DFT (r2SCAN) run on 3C-silver finished: electron-phonon coupling strength λ = 0.139, mean free path of electrons at room temperature = 49.50 nm [observed: electron–phonon coupling constant = 0.1 (empirical, from tunnelling, Tc and specific heat)]
DFT (r2SCAN) run on tantalum phosphide (TaP) (space group P63/mmc), in the VP lattice (remark: doubtful) finished: electron-phonon coupling strength λ = 0.288